Q: What does r2SCAN+SOC give for a neutral Pd-on-Mg antisite in Mg2ScPd3 in P4/mmm (24-atom cell, from the pure elements)?
A: The ΔEf is 0.53 eV.

Task: estimate the DFT-HSE06 result for neutral antisite antimony on the titanium sublattice (Sb_Ti) in Sc2Ti2BiSb in I4mm (30-atom cell, from the pure elements) (remark: doubtful: it includes the strain energy of another functional's geometry).
Answer: ΔEf 0.43 eV

Task: estimate the DFT-PBEsol result for a neutral lithium interstitial defect (Li_i) in Cu4TiTe4 in I-42m (36-atom cell, from the pure elements).
Answer: ΔEf -0.44 eV

Q: What does DFT-PBEsol give for a neutral Mo vacancy in WMo2Se2Te4 in P-6m2 (36-atom cell, from the pure elements) (remark: doubtful: it includes the strain energy of another functional's geometry)?
A: The ΔEf is 2.86 eV.

Q: What does DFT-r2SCAN give for the neutral chlorine self-interstitial (Cl_i) in Cs2RbAlCl6 in Fm-3m (30-atom cell, from the pure elements)?
A: The ΔEf is 0.93 eV.

Q: What does PET-OMAD-S (machine-learned potential) give for a neutral Sc vacancy in Sc2PAs in P63/mmc (32-atom cell, from the pure elements)?
A: The ΔEf is 5.81 eV.

Task: estimate the DFT (LDA) result for a neutral Ag-on-Mg antisite in MgAg5Zn in P4/mmm (28-atom cell, from the pure elements) (remark: doubtful: it includes the strain energy of another functional's geometry).
Answer: ΔEf 0.80 eV

Q: What does optB88-vdW give for the neutral zinc vacancy (V_Zn) (site 1 of 3) in La2AgZn4Ge3 in P-4m2 (30-atom cell, from the pure elements) (remark: doubtful: it includes the strain energy of another functional's geometry)?
A: The ΔEf is 0.31 eV.

Q: What does AM05 give for a neutral Ta vacancy in Bi3TaO7 in C2221 (44-atom cell, from the pure elements) (remark: doubtful: it includes the strain energy of another functional's geometry)?
A: The ΔEf is 13.20 eV.

Task: estimate the DFT-HSE06 result for neutral antisite potassium on the strontium sublattice (K_Sr) (site 2 of 2) in KSr2InBr6 in R3 (30-atom cell, from the pure elements) (remark: doubtful: it includes the strain energy of another functional's geometry).
Answer: ΔEf 2.78 eV

Task: estimate the vdW-DF-cx result for neutral antisite palladium on the molybdenum sublattice (Pd_Mo) in PdMoP2 in P63/mmc (32-atom cell, from the pure elements) (remark: doubtful: it includes the strain energy of another functional's geometry).
Answer: ΔEf 2.10 eV

Q: What does DFT-r2SCAN give for neutral antisite cadmium on the zinc sublattice (Cd_Zn) (next to 4 S) in ordered Cd0.5Zn0.5S0.75Se0.25 in P3m1 (32-atom cell, from the pure elements)?
A: The ΔEf is 0.21 eV.

Task: estimate the DFT-r2SCAN result for a neutral boron interstitial defect (B_i) in Hf3C2Si in P63/mmc (36-atom cell, from the pure elements).
Answer: ΔEf -0.25 eV

Task: estimate the DFT-HSE06 result for the neutral gallium self-interstitial (Ga_i) in Sr2MgAg4Ga3 in P-4m2 (30-atom cell, from the pure elements) (remark: doubtful: it includes the strain energy of another functional's geometry).
Answer: ΔEf 0.98 eV

Q: What does DFT-HSE06 give for the neutral gold vacancy (V_Au) (site 5 of 5) in PtAu15 in P-6m2 (32-atom cell, Pt-rich) (remark: doubtful: it includes the strain energy of another functional's geometry)?
A: The ΔEf is 0.59 eV.

Q: What does r2SCAN+D4 give for a neutral In-on-Al antisite (site 2 of 5) in In2Al5As5Sb2 in Cm (42-atom cell, from the pure elements) (remark: doubtful: it includes the strain energy of another functional's geometry)?
A: The ΔEf is 0.40 eV.